a mean-field microkinetic model on optB88-vdW//rev-vdW-DF2 (worse than guessing on published processes) predicts that thermal ALD of Ru on Ru(10-15) from Ru(acac)2(CO)2, then H2 (doses: 10 Pa for 2 s then 100 Pa for 10 s, with 5 s purges, acac: acetylacetonate) (remark: this model missed its lab check; every site acts as a step edge in the model; the precursor already loosens a ligand as it lands; the model has no sink for the precursor's carbon, so any that stays limits growth; self-limited growth, with solid C favoured) has a net Ru growth per cycle (300 °C) of 0.30 atoms/nm² and a net Ru growth per cycle (400 °C) of 0.20 atoms/nm².